Computed values

Formula	System	Functional	Remark	Quadrupole coupling C_Q of ¹⁷O [MHz]	Field-gradient asymmetry η
amorphous InGaZnO4	O atom (neighbours Ga at 1.81 Å (which has 4 O), Zn at 1.96 Å (4 O), Zn at 1.96 Å (4 O); 2.81 Å from the defect) at an O vacancy (charge 0; the missing O was bonded to 1 In, 1 Ga and 2 Zn; nearest metals In at 1.7 Å, Ga at 1.7 Å, Zn at 2.4 Å, Zn at 2.8 Å and In at 3.6 Å)	HSE06 on r2SCAN geometries	such values missed their lab check; a learned potential made the glass	5.13	0.76